Simulation summary

compound & space group & case & functional & result \\
\hline
BaCu2Si & No. 166 & neutral vacant copper site (Va_Cu), 32 atoms per supercell & hybrid DFT (HSE06) & DOS within ~0.4 eV of EF 0.322 states/eV per atom \\
Ca3Pt4Zn7 & No. 2 & - & rev-vdW-DF2 & DOS within ~0.4 eV of EF 0.383 states/eV per atom \\
Ni2In3 & P-3m1 & Ta substituting for In (6-fold site), 1 in 18 & HISS & DOS within ~0.4 eV of EF 0.275 states/eV per atom \\
NbO6Ta2 & No. 136 & - & DFT-PBEsol & DOS within ~0.4 eV of EF 0.305 states/eV per atom \\
Ag3GaTe4 & No. 121 & tellurium-site phosphorus (P_Te), 1 in every 16 substituted & DFT (r2SCAN) & DOS within ~0.4 eV of EF 0.579 states/eV per atom \\
CaY2Au3 & P4/mmm & Ni substituting for Au (14-fold site), 1 in 12 & optB88-vdW & DOS within ~0.4 eV of EF 0.632 states/eV per atom \\
LuS4Sc5Se4 & No. 2 & - & DFT (r2SCAN) & DOS within ~0.4 eV of EF 0.308 states/eV per atom; enthalpy of mixing ΔH_mix from the C2/m end members Sc3Se2S2 and Lu3Se2S2 -0.649 meV atom⁻¹ \\
Ga6RhY2 & No. 147 & neutral vacant yttrium site (Va_Y), 27 atoms per supercell & hybrid DFT (HSE06) & DOS within ~0.4 eV of EF 0.406 states/eV per atom \\